When Cu3ReCl2F6 [C2/m] is calculated with r2SCAN+rVV10, the plasma frequency is 0.68 eV, the rms Fermi velocity is 0.90 ×10⁵ m/s, the resistivity times mean free path is 109 ×10⁻¹⁶ Ω m², the lowest plasma frequency is 0.44 eV, the highest plasma frequency is 0.91 eV and the resistivity times mean free path along best axis is 74.4 ×10⁻¹⁶ Ω m². We ran r2SCAN+U+rVV10 on Ag3Br6Cl2Mo [#12] and found that its plasma frequency is 1.32 eV, its rms Fermi velocity is 1.57 ×10⁵ m/s, its resistivity times mean free path is 48.8 ×10⁻¹⁶ Ω m², its lowest plasma frequency is 1.08 eV, its highest plasma frequency is 1.67 eV and its resistivity times mean free path along best axis is 33.6 ×10⁻¹⁶ Ω m². When As4CaFe6 [#187] is calculated with r2SCAN, the plasma frequency is 1.40 eV, the rms Fermi velocity is 1.61 ×10⁵ m/s, the resistivity times mean free path is 42.4 ×10⁻¹⁶ Ω m², the lowest plasma frequency is 0.91 eV, the highest plasma frequency is 2.05 eV and the resistivity times mean free path along best axis is 20.9 ×10⁻¹⁶ Ω m². When FeSn3V12 [#47] is calculated with r2SCAN, the plasma frequency is 2.32 eV, the rms Fermi velocity is 1.72 ×10⁵ m/s, the resistivity times mean free path is 17.6 ×10⁻¹⁶ Ω m², the lowest plasma frequency is 2.03 eV, the highest plasma frequency is 2.47 eV and the resistivity times mean free path along best axis is 15.9 ×10⁻¹⁶ Ω m². We ran r2SCAN on Mg3Cu2Zn9 [Immm] and found that its plasma frequency is 6.76 eV, its rms Fermi velocity is 10.3 ×10⁵ m/s, its resistivity times mean free path is 11.6 ×10⁻¹⁶ Ω m², its lowest plasma frequency is 6.01 eV, its highest plasma frequency is 7.66 eV and its resistivity times mean free path along best axis is 9.48 ×10⁻¹⁶ Ω m². We ran r2SCAN on AuCu2Se4Si [#121] and found that its plasma frequency is 2.37 eV, its rms Fermi velocity is 2.39 ×10⁵ m/s, its resistivity times mean free path is 23.3 ×10⁻¹⁶ Ω m², its lowest plasma frequency is 2.14 eV, its highest plasma frequency is 2.48 eV and its resistivity times mean free path along best axis is 20.5 ×10⁻¹⁶ Ω m². We ran r2SCAN on YCuIn4 [Cmcm] and found that its plasma frequency is 4.57 eV, its rms Fermi velocity is 6.87 ×10⁵ m/s, its resistivity times mean free path is 17.5 ×10⁻¹⁶ Ω m², its lowest plasma frequency is 4.27 eV, its highest plasma frequency is 4.86 eV and its resistivity times mean free path along best axis is 16.3 ×10⁻¹⁶ Ω m². We ran r2SCAN+U on Co2Fe3Sn(PO4)6 [P1] and found that its plasma frequency is 0.34 eV, its rms Fermi velocity is 0.49 ×10⁵ m/s, its resistivity times mean free path is 233 ×10⁻¹⁶ Ω m², its lowest plasma frequency is 0.18 eV, its highest plasma frequency is 0.46 eV and its resistivity times mean free path along best axis is 135 ×10⁻¹⁶ Ω m². When AuC3Nb4 [#194] is calculated with r2SCAN, the plasma frequency is 3.85 eV, the rms Fermi velocity is 3.96 ×10⁵ m/s, the resistivity times mean free path is 14.2 ×10⁻¹⁶ Ω m², the lowest plasma frequency is 2.73 eV, the highest plasma frequency is 4.30 eV and the resistivity times mean free path along best axis is 11.6 ×10⁻¹⁶ Ω m². We ran r2SCAN on IrPt [#129] and found that its plasma frequency is 7.57 eV, its rms Fermi velocity is 5.95 ×10⁵ m/s, its resistivity times mean free path is 5.38 ×10⁻¹⁶ Ω m², its lowest plasma frequency is 6.61 eV, its highest plasma frequency is 8.01 eV and its resistivity times mean free path along best axis is 4.68 ×10⁻¹⁶ Ω m². When As4Mo5 [#87] is calculated with r2SCAN, the plasma frequency is 3.38 eV, the rms Fermi velocity is 4.30 ×10⁵ m/s, the resistivity times mean free path is 19.2 ×10⁻¹⁶ Ω m², the lowest plasma frequency is 2.37 eV, the highest plasma frequency is 4.79 eV and the resistivity times mean free path along best axis is 9.55 ×10⁻¹⁶ Ω m². We ran r2SCAN on YMg9Pd2 [I41/amd] and found that its plasma frequency is 3.57 eV, its rms Fermi velocity is 3.98 ×10⁵ m/s, its resistivity times mean free path is 17.0 ×10⁻¹⁶ Ω m², its lowest plasma frequency is 3.45 eV, its highest plasma frequency is 3.63 eV and its resistivity times mean free path along best axis is 16.7 ×10⁻¹⁶ Ω m². When KAgScTe3 [P21/m] is calculated with r2SCAN+rVV10, the plasma frequency is 2.28 eV, the rms Fermi velocity is 4.77 ×10⁵ m/s, the resistivity times mean free path is 46.6 ×10⁻¹⁶ Ω m², the lowest plasma frequency is 0.34 eV, the highest plasma frequency is 3.20 eV and the resistivity times mean free path along best axis is 23.8 ×10⁻¹⁶ Ω m². When CrMn3N [#31] is calculated with r2SCAN, the plasma frequency is 2.74 eV, the rms Fermi velocity is 2.49 ×10⁵ m/s, the resistivity times mean free path is 18.4 ×10⁻¹⁶ Ω m², the lowest plasma frequency is 2.24 eV, the highest plasma frequency is 3.19 eV and the resistivity times mean free path along best axis is 14.4 ×10⁻¹⁶ Ω m². We ran r2SCAN on Cr2FeIr8 [#12] and found that its plasma frequency is 3.01 eV, its rms Fermi velocity is 2.47 ×10⁵ m/s, its resistivity times mean free path is 14.5 ×10⁻¹⁶ Ω m², its lowest plasma frequency is 2.60 eV, its highest plasma frequency is 3.40 eV and its resistivity times mean free path along best axis is 11.3 ×10⁻¹⁶ Ω m². When GaLaNiRhSb [#129] is calculated with r2SCAN, the plasma frequency is 3.46 eV, the rms Fermi velocity is 3.87 ×10⁵ m/s, the resistivity times mean free path is 16.8 ×10⁻¹⁶ Ω m², the lowest plasma frequency is 2.51 eV, the highest plasma frequency is 3.85 eV and the resistivity times mean free path along best axis is 13.4 ×10⁻¹⁶ Ω m². When antiperovskite CFe3Sn is calculated with r2SCAN, the plasma frequency is 2.10 eV, the rms Fermi velocity is 2.18 ×10⁵ m/s and the resistivity times mean free path is 26.5 ×10⁻¹⁶ Ω m². When AsAuGeSn [#160] is calculated with r2SCAN+rVV10, the plasma frequency is 4.87 eV, the rms Fermi velocity is 8.14 ×10⁵ m/s, the resistivity times mean free path is 18.1 ×10⁻¹⁶ Ω m², the lowest plasma frequency is 4.50 eV, the highest plasma frequency is 5.05 eV and the resistivity times mean free path along best axis is 17.7 ×10⁻¹⁶ Ω m². We ran r2SCAN+rVV10 on SrAg2Sb2 [P4/nmm] and found that its plasma frequency is 4.37 eV, its rms Fermi velocity is 8.70 ×10⁵ m/s, its resistivity times mean free path is 23.5 ×10⁻¹⁶ Ω m², its lowest plasma frequency is 1.54 eV, its highest plasma frequency is 5.24 eV and its resistivity times mean free path along best axis is 16.6 ×10⁻¹⁶ Ω m². When LaMn2C3 [Cmcm] is calculated with r2SCAN, the plasma frequency is 1.61 eV, the rms Fermi velocity is 2.37 ×10⁵ m/s, the resistivity times mean free path is 49.5 ×10⁻¹⁶ Ω m², the lowest plasma frequency is 0.79 eV, the highest plasma frequency is 2.18 eV and the resistivity times mean free path along best axis is 27.4 ×10⁻¹⁶ Ω m². When SrRh6B4 [P6/mmm] is calculated with r2SCAN, the plasma frequency is 4.58 eV, the rms Fermi velocity is 6.69 ×10⁵ m/s, the resistivity times mean free path is 16.3 ×10⁻¹⁶ Ω m², the lowest plasma frequency is 3.62 eV, the highest plasma frequency is 6.06 eV and the resistivity times mean free path along best axis is 9.91 ×10⁻¹⁶ Ω m². When LaP2Pd5 [#71] is calculated with r2SCAN, the plasma frequency is 3.09 eV, the rms Fermi velocity is 3.65 ×10⁵ m/s, the resistivity times mean free path is 20.0 ×10⁻¹⁶ Ω m², the lowest plasma frequency is 2.98 eV, the highest plasma frequency is 3.21 eV and the resistivity times mean free path along best axis is 18.0 ×10⁻¹⁶ Ω m². When La2Rh2Sn [#127] is calculated with r2SCAN, the plasma frequency is 3.46 eV, the rms Fermi velocity is 4.35 ×10⁵ m/s, the resistivity times mean free path is 18.7 ×10⁻¹⁶ Ω m², the lowest plasma frequency is 3.31 eV, the highest plasma frequency is 3.75 eV and the resistivity times mean free path along best axis is 15.7 ×10⁻¹⁶ Ω m². We ran r2SCAN+rVV10 on RuS8Ta3 [#44] and found that its plasma frequency is 1.18 eV, its rms Fermi velocity is 1.78 ×10⁵ m/s, its resistivity times mean free path is 73.3 ×10⁻¹⁶ Ω m², its lowest plasma frequency is 0.18 eV, its highest plasma frequency is 1.85 eV and its resistivity times mean free path along best axis is 30.9 ×10⁻¹⁶ Ω m².